Compound  Symmetry  Case  Method  Remark  Frequency of the lowest phonon-scattering resonance, sharp or broad, determined from scattering phase shifts [THz]
sapphire (aluminum(III) oxide)  -  P atom occupying an Al lattice site (P_Al), in the q = +2 charge state  PBEsol (partly with r²SCAN force constants) + T-matrix  not checked against measurements; the defect's scattering is probably a little low; a charged defect's resonance can depend on the cell's size  10
C  Fd-3m  Cd on C's site, charge +1, 3 unpaired electrons  r²SCAN + T-matrix  not checked against measurements; leaves out scattering by the defect's spin or reorientation  5.2
4H-carborundum  -  H atom occupying a C lattice site (H_C), 4H phase, k site of the C sublattice, net charge -1, with off-center relaxation of H  HSE06 (partly with r²SCAN force constants) + T-matrix  not checked against measurements; the defect's scattering is probably a little low; a charged defect's resonance can depend on the cell's size; from a small supercell, whose images affect the defect strongly; rough, as an atom is too loosely held to be harmonic  2.6